compound	system	method	remark	result
pristine AlN (10-10) facet	C atom (in C3H9Si; bonded to 3 H and Si, and to Al of the surface) of the adsorbed product of the step SiMe3(NMe2) → SiMe3* + NMe2*, coverage 1.08 per nm²	HSE06 ΔSCF on r²SCAN+rVV10 geometries	not checked against measurements; the product may have lower forms	core-level C 1s binding-energy shift (relative to C bonded to 3 H and Si in gaseous SiMe3(NMe2)) 0.01 eV
the second transition state in the aqueous cleavage of the Hf-O bond of HfF3-OSi(OH)3 (a cluster model of a silicate of Hf) by HF	3 further explicit waters, etchant at 1 mol/L, a path on which the metal first binds the new group; at this point: H transfer	B3LYP-D4/C-PCM	-	magnitude of the imaginary frequency 541 cm-1